Task: estimate the r²SCAN result for an In atom (bonded to 6 O; 2.97 Å from the defect) at an O vacancy holding one H (charge -1; as H on metal; the missing O was bonded to 3 Ga; nearest metals Ga at 2.0 Å, Ga at 2.0 Å, Ga at 2.6 Å, In at 3.2 Å and Ga at 3.3 Å) in In-Ga-O in the amorphous phase (In:Ga at. ratio 1:2) (remark: such values missed their lab check, which had only other elements; a learned potential made the glass; metals trap two of the electrons, and in HSE06 such forms are almost never as stable as charge +1).
Answer: quadrupole coupling constant C_Q of ¹¹⁵In -349 MHz and quadrupole asymmetry parameter η 0.82

Q: What does r²SCAN give for an In atom (bonded to 4 O; 3.63 Å from the defect) at an O vacancy holding one H (charge +1; as H on metal; the missing O was bonded to 3 In; nearest metals In at 2.0 Å, In at 2.0 Å, In at 2.2 Å, Zn at 3.3 Å and In at 3.6 Å) in In-Zn-O in the amorphous phase (In:Zn at. ratio 5:1) (remark: such values missed their lab check, which had only other elements; a learned potential made the glass)?
A: The quadrupole coupling constant C_Q of ¹¹⁵In is 276 MHz and the quadrupole asymmetry parameter η is 0.73.

Q: What does LAK on r2SCAN geometries give for an In atom (bonded to 5 O at 2.11 to 2.24 Å) in In-Ga-O in the amorphous phase (In:Ga at. ratio 2:1) (quenched sample no. 3, free of defects) (remark: such values missed their lab check, which had only other elements; a learned potential made the glass)?
A: The quadrupole coupling constant C_Q of ¹¹⁵In is 130 MHz.

Q: What does r²SCAN give for an In atom (bonded to 5 O and 1 H; to 6 O without the defect; 1.98 Å from the defect) at an O vacancy holding one H (charge +1; as H on metal; the missing O was bonded to 3 In; nearest metals In at 2.0 Å, In at 2.1 Å, In at 2.3 Å, Zn at 2.8 Å and Ga at 3.3 Å) in amorphous indium gallium zinc oxide with an atomic ratio of In:Ga:Zn = 3:1:1 (remark: such values missed their lab check, which had only other elements; a learned potential made the glass; includes a lasting rearrangement of the glass)?
A: The quadrupole coupling constant C_Q of ¹¹⁵In is -187 MHz and the quadrupole asymmetry parameter η is 0.81.

Task: estimate the LAK on r2SCAN geometries result for an In atom (bonded to 6 O at 2.09 to 2.42 Å) in In-Zn-O in the amorphous phase (In:Zn at. ratio 2:1) (quenched sample no. 7, free of defects) (remark: such values missed their lab check, which had only other elements; a learned potential made the glass).
Answer: quadrupole coupling constant C_Q of ¹¹⁵In 217 MHz

Task: estimate the HSE06 on r2SCAN geometries result for an In atom (with a share of the trapped electrons; neighbours O at 2.16, 2.22, 2.23 and 2.34 Å; nearest metal Zn at 2.61 Å; 1.88 Å from the defect) at an O vacancy with one H 3.6 Å away (charge -1; as H on metal; the missing O was bonded to 2 In and 1 Ga; the metals nearest to the vacant site are Zn at 1.5 Å, In at 1.9 Å, Zn at 2.1 Å, Zn at 2.6 Å and Ga at 3.0 Å) in amorphous InGaZnO4 (cooled at 270 K/ps) (remark: such values missed their lab check, which had only other elements; a learned potential made the glass; metals trap two of the electrons, and in HSE06 such forms are almost never as stable as charge +1; includes a lasting rearrangement of the glass).
Answer: quadrupole coupling constant C_Q of ¹¹⁵In -408 MHz and quadrupole asymmetry parameter η 0.48

Q: What does HSE06 on r2SCAN geometries give for an In atom (bonded to 6 O; 2.62 Å from the defect) at interstitial H (charge -1; as a hydroxyl; nearest metals Ga at 2.3 Å, In at 2.4 Å, Ga at 2.6 Å, In at 2.6 Å and In at 3.4 Å) in In-Ga-O in the amorphous phase (In:Ga at. ratio 3:1) (remark: such values missed their lab check, which had only other elements; a learned potential made the glass; it may ionize in a larger cell; metals trap two of the electrons, and in HSE06 such forms are almost never as stable as charge +1)?
A: The quadrupole coupling constant C_Q of ¹¹⁵In is 198 MHz.

Q: What does LAK on r2SCAN geometries give for an In atom (bonded to 6 O; 2.86 Å from the defect) at an O vacancy holding two H (charge +2; as one H on metal and a hydroxyl; the missing O was bonded to 3 In; nearest metals In at 2.2 Å, In at 2.3 Å, In at 2.4 Å, In at 3.2 Å and In at 3.2 Å) in In₂O₃ (amorphous) (remark: such values missed their lab check, which had only other elements; a learned potential made the glass)?
A: The quadrupole coupling constant C_Q of ¹¹⁵In is 193 MHz.

Q: What does HSE06 on r2SCAN geometries give for an In atom (bonded to 5 O; 3.81 Å from the defect) at an O vacancy holding two H (charge +2; as one H on metal and a hydroxyl; the missing O was bonded to 2 In and 1 Ga; nearest metals Ga at 1.8 Å, In at 2.3 Å, In at 2.4 Å, Zn at 3.4 Å and Zn at 3.7 Å) in amorphous indium gallium zinc oxide with an atomic ratio of In:Ga:Zn = 5:1:6 (remark: such values missed their lab check, which had only other elements; a learned potential made the glass)?
A: The quadrupole coupling constant C_Q of ¹¹⁵In is 339 MHz.

Q: What does r²SCAN give for an In atom (bonded to 5 O; 3.23 Å from the defect) at an O vacancy with one H 2.9 Å away (charge -1; as H on metal; the missing O was bonded to 3 In and 1 Zn; the metals nearest to the vacant site are In at 1.9 Å, In at 2.1 Å, Zn at 2.2 Å, In at 2.2 Å and In at 3.6 Å) in amorphous indium gallium zinc oxide with an atomic ratio of In:Ga:Zn = 4:1:1 (remark: such values missed their lab check, which had only other elements; a learned potential made the glass; it may ionize in a larger cell; metals trap two of the electrons, and in HSE06 such forms are almost never as stable as charge +1; the sign means little, as η is near 1)?
A: The quadrupole coupling constant C_Q of ¹¹⁵In is 273 MHz and the quadrupole asymmetry parameter η is 0.93.

Q: What does HSE06 on r2SCAN geometries give for an In atom (bonded to 7 O; 3.88 Å from the defect) at an O vacancy holding one H (charge +1; as H on metal; the missing O was bonded to 1 In, 2 Ga and 1 Zn; nearest metals Ga at 1.8 Å, In at 2.0 Å, Ga at 2.6 Å, Zn at 3.1 Å and Ga at 3.2 Å) in amorphous indium gallium zinc oxide with an atomic ratio of In:Ga:Zn = 3:2:1 (remark: such values missed their lab check, which had only other elements; a learned potential made the glass; the sign means little, as η is near 1)?
A: The quadrupole coupling constant C_Q of ¹¹⁵In is -275 MHz.

Task: estimate the LAK on r2SCAN geometries result for an In atom (neighbours O at 2.11, 2.14, 2.25, 2.30 and 2.47 Å; H at 1.84 Å; nearest metal In at 3.15 Å; 1.84 Å from the defect) at an O vacancy with one H 2.1 Å away (charge -1; as H on metal; the missing O was bonded to 3 In and 1 Zn; the metals nearest to the vacant site are Zn at 1.7 Å, In at 1.7 Å, In at 2.1 Å, In at 2.6 Å and Zn at 3.6 Å) in amorphous In-Ga-Zn oxide (In:Ga:Zn = 2:1:2) (remark: such values missed their lab check, which had only other elements; a learned potential made the glass; it may ionize in a larger cell; metals trap two of the electrons, and in HSE06 such forms are almost never as stable as charge +1).
Answer: quadrupole coupling constant C_Q of ¹¹⁵In -314 MHz and quadrupole asymmetry parameter η 0.83